Calculated properties

Within r²SCAN+U, Ni3TeO6 (trinickel tellurate) (space group R-3) is found to have a CBM effective mass of 0.38 m₀.